First-principles data

[a mean-field microkinetic model on rev-vdW-DF2 (worse than guessing on published processes)] thermal ALD of Ru on Ru(0001) from Ru(chd)(CO)3, then O2, then NH3, doses: 10 Pa for 2 s then 100 Pa for 10 s then 100 Pa for 10 s, with 5 s purges, chd: 1,3-cyclohexadiene (remark: this model missed its lab check; the model has no sink for the precursor's carbon, so any that stays limits growth; by-products leave only because the model's crowding weakens their binding; self-limited growth): net Ru GPC at 100 °C = 6.6 atoms/nm²